Simulation summary

When ordered In0.5Ga0.25Al0.25Sb in P3m1 (+1.2% biaxial strain in the (0001) plane) is calculated with PBEsol, the lowest optical phonon at the zone centre (negative if imaginary) is 27.61 cm⁻¹.